Simulation summary

Formula; Symmetry; System; experiment; Functional; Remark; Result
tin antimonide; No. 119; (100)-oriented surface, 9.1 Å thick layer; -; DFT (PBE); -; "mean distance to the nearest neighbour 3.027 Å; distance between the film's outermost nuclei 5.975 Å; shortest distance between two atoms 3.017 Å"
In2GaAlS6; No. 146; Al_{In}[0] center (site 2 of 2), supercell of 30 atoms; -; DFT (PBEsol); -; "mean outward shift of the defect site's first shell of neighbours -0.139 Å; largest shift of a host atom 0.178 Å"
TaNbW2; No. 10; Zr_{Ta} center, 12.5% Zr-doped; -; WC; -; density of states within about 0.4 eV of the Fermi level 0.694 states/eV per atom
Nb2CN; No. 156; (11-20)-oriented surface, 9.8 Å thick layer; -; DFT (PBEsol); -; surface energy 1.69 J/m²
TiNiSi; No. 216; -; -; SevenNet-l3i5 (machine-learned potential); -; formation energy -0.79 eV per atom
LaBi2O4Br; P4/mmm; Sn substituting for Bi, 25% Sn; -; DFT (PBE); -; "lattice constant a 4.000 Å; lattice constant c 9.389 Å; mean distance from the doped site to its 4 nearest neighbours 2.176 Å; change in volume per atom -1.569 %"
3R-MoS2; R3m; sheet, 2 layers; -; SevenNet-l3i5+D3(BJ) (machine-learned potential); -; cleavage energy 0.55 J/m²
PtCuAl4; No. 166; -; -; DFT (PBEsol); -; density of states within about 0.2 eV of the Fermi level 0.344 states/eV per atom
rutile (titanium(IV) oxide); -; -; a = 4.594, c = 2.959 Å (rutile), density 4.26 g/cm³ (rutile, white pigment); DFT (PBE); -; "lattice constant a 4.648 Å; lattice constant c 2.970 Å; density 4.135 g/cm³; mean distance to the nearest neighbour 1.962 Å; shortest distance between two atoms 1.962 Å"
Al2PAs; No. 160; (11-20)-oriented surface, 9.9 Å thick layer; -; r2SCAN+D4; doubtful: it includes the strain energy of another functional's geometry; surface energy 1.05 J/m²
In2AlPAs2; No. 156; (11-20)-oriented surface, 4.2 Å thick layer; -; revPBE; -; ionization energy 5.30 eV
α-cristobalite SiO2; P41212; neutral Si vacancy, 24-atom cell; -; revPBE+D3(BJ); -; "net spin moment of the cell 4 μB; largest spin moment on one atom 0.924 μB"
CrFeNiCu; No. 99; (110)-oriented surface, 3.4 Å thick layer; -; DFT (PBEsol); -; calculated band gap 0.00 eV
HfZrTaSe6; -; V_{Se}[0] center (next to 1 Hf and 2 Zr) in a sheet, supercell of 27 atoms; -; DFT (PBEsol); -; density of states within about 0.4 eV of the Fermi level 0.396 states/eV per atom
2H-tungsten(IV) telluride; -; two-dimensional structure, 4L; -; revPBE; -; hole mass (harmonic mean over directions) 0.413 m_e
Mg2CdZn2O5; No. 160; Fe_{Zn} center (site 2 of 2), 16.7% Fe-doped; -; DFT (PBEsol); doubtful: the moment doesn't fit the electron count, so bands are partly filled on this k-mesh; "calculated widest gap near the Fermi level 0.376 eV; calculated gap between filled and empty levels 0.000 eV"
dhcp palladium; -; -; -; DFT (PBEsol); doubtful; density of states within about 0.4 eV of the Fermi level 1.630 states/eV per atom
CdCl2-type nickelous iodide; -; two-dimensional structure, 3L; -; PBE+D3(BJ); not the ground state; ionization energy 5.09 eV
body-centered cubic columbium; -; V_{Nb}[0] center, 32-atom supercell, referenced to the pure elements; Nb (bcc, Im-3m): vacancy formation energy 2.65 eV; PET-MAD-S 1.6 (machine-learned potential); -; formation energy 2.63 eV
β-indium(II) selenide; -; two-dimensional structure, 2L; -; DFT-LDA; -; cleavage energy 0.16 J/m²
cassiterite (tin(IV) oxide); -; (001)-oriented surface, 4.8 Å thick layer; -; DFT (r2SCAN); -; "mean distance to the nearest neighbour 1.968 Å; distance between the film's outermost nuclei 3.369 Å; shortest distance between two atoms 1.954 Å"
germanium(II) selenide; -; two-dimensional structure, at an in-plane biaxial strain of -1%; -; HSE03; doubtful; electron affinity 3.12 eV
TaNbC; P3m1; W substituting for Nb, 1 in 9; -; LAK; doubtful: it includes the strain energy of another functional's geometry; substitution energy 0.83 eV
ZrVSe4; No. 7; Va_{Se}[0] center (site 4 of 4), supercell of 24 atoms; -; DFT (PBEsol); -; "density of states within about 0.4 eV of the Fermi level 0.387 states/eV per atom; spin polarisation near the Fermi level 83.09 %; net spin moment of the cell 6 μB; largest spin moment on one atom 1.497 μB"